Calculated properties

Calculations on HoP₅ [P2₁/m, monoclinic] with an optimally tuned hybrid (PBE-based) (remark: 4f levels left out) yield a calculated lowest direct band gap minus fundamental band gap from the optimally tuned hybrid of 0.67 eV, a tuned fraction of short-range exact exchange of 18.1 % and a quadratic spread of the Wannier function used to tune the functional of 2.33 Å². With r2SCAN, we obtain for α-PbO2-type TiO₂ a Gibbs free energy of OH adsorption of 2.16 eV, an overpotential for the oxygen evolution reaction (OER) of 1.12 V, a reaction Gibbs energy ΔG of the OH-to-O step of 2.35 eV and a distance of the descriptor ΔG(*O) − ΔG(*OH) from 1.6 eV of 0.75 eV. With r2SCAN+D4, we obtain for Bi₂AlS₄Br [Pm, monoclinic] an average volume per atom of 28.7 Å3/atom. With r2SCAN, we obtain for Gd₂PdGe₂ [C2/m, monoclinic] a crystallographic density Dx of 8.82 g/cc, an energy relative to competing phases of 1 meV atom⁻¹, an atomization energy per atom of 4.95 eV/atom and a Fermi-level density of states of 0.41 per eV per atom. With r2SCAN, we obtain for a (100)-oriented surface of U₂Ru₂Sn [P4/mbm, tetragonal] a γ_surf of 1.41 J/m². Calculations on Sr₈Bi₅As [I-4, tetragonal] with PBEsol yield a bulk modulus B of 33 GPa. With HSE06 with spin-orbit coupling where it matters, at 300 K, we obtain for Nd₂MgTiO₆ [P2₁/c, monoclinic] (remark: without spin-orbit coupling) a density of states effective mass for electrons mde with the HSE06 hybrid functional of 2.20 m_e. With r2SCAN, we obtain for ThFeCo₄Si₃ [P6₃/m, hexagonal] an average volume per atom of 13.3 Å3/atom. With r2SCAN, we obtain for CaAg₂Se₂ [P-3m1, trigonal] a ΔHf of -0.99 eV/atom. Calculations on Pt₃₁ZrS₃₂ [Imm2, orthorhombic] with r2SCAN yield a crystallographic density Dx of 9.88 g/cc, an energy relative to competing phases of 38 meV atom⁻¹, an atomization energy per atom of 4.88 eV/atom and a Fermi-level density of states of 0.13 per eV per atom. With r2SCAN, we obtain for a neutral oxygen vacancy defect in Pb₃TiO₅ [P2₁, monoclinic] (O-rich) an E_f of 3.56 eV. With r2SCAN, we obtain for ThCo₂Al₅ [Immm, orthorhombic] a magnetic moment of 0.00 μB per atom. With HSE06, we obtain for Ca₂AgSbO₆ [P2₁/m, monoclinic] a calculated minimum vertical gap between the valence and conduction bands of 1.78 eV. Calculations on Sb4Te3S3 [Cm] with the study of doping limits (r2SCAN+rVV10, against HSE06's band edges) yield an n-type doping limit below the CBM of 0.19 eV, a p-type doping limit relative to the valence band maximum of -0.43 eV and a lesser of the p-type doping limit above EV and the n-type doping limit below EC of -0.43 eV. Calculations on a (010)-oriented surface of CaZn [Cmcm, orthorhombic] with RPBE yield an Ead of C using RPBE of 2.74 eV. Calculations on BaTe₂O₆ [Cmcm, orthorhombic] with HSE06 yield a calculated minimum vertical gap between the valence and conduction bands of 3.97 eV and a calculated Eg^SOC of 3.33 eV. With G0W0@r2SCAN, we obtain for thortveitite-type Sc₂Ge₂O₇ a calculated G₀W₀ quasiparticle band gap of 7.15 eV. With HSE06, as a correction to r2SCAN+rVV10, we obtain for a (110)-oriented surface of BeTe [F-43m, cubic] an ionization potential from the HSE06 hybrid functional of 5.56 eV and an electron affinity χ calculated with HSE06 of 3.03 eV. Calculations on a (100)-oriented surface of Pd₁₆B₃ [C2/c, monoclinic] with RPBE yield a γ_surf of 1.28 J/m². With HSE06, we obtain for LuInO₃ [Pba2, orthorhombic] (no spin) a calculated VBM–CBM gap of 3.58 eV. Calculations on the (001) surface of Ruddlesden–Popper Sr3Ti2O7 [I4/mmm] with r2SCAN+U yield an ionization energy of 4.04 eV. Calculations on the (130) surface of Ti3GaN [Cmcm] with RPBE yield an Ead of H using RPBE of -1.035 eV. With r2SCAN, we obtain for MgAl₂₈O₄₂ [P1, triclinic] (no spin) a crystallographic density Dx of 3.91 g/cc and an atomization energy per atom of 6.25 eV/atom. With r2SCAN, we obtain for CaAgZn [C2/m, monoclinic] a ΔHf of -0.30 eV/atom.